[r²SCAN+rVV10 shifted to the HSE06 gap] RbKAg2Br4 in I222: refractive index at 589 nm (along a) = 1.99, refractive index at 589 nm (along b) = 1.99, refractive index at 589 nm (along c) = 1.87
[DFT-r2SCAN] HfRuPt2 in P4/mmm: interband ε2 (0.5 eV) = 37, interband ε2 (0.75 eV) = 39, interband ε2 (1 eV) = 33, interband ε2 (1.25 eV) = 33, interband ε2 (1.5 eV) = 27, interband ε2 (2 eV) = 18